Computed values

LaAl$_{3}$S$_{6}$ (R3) / PBEsol / formation energy: -1.29 eV per atom
Ti3Co (Imm2) / r2SCAN (remark: doubtful: it includes the strain energy of another functional's geometry) / formation energy: -0.11 eV per atom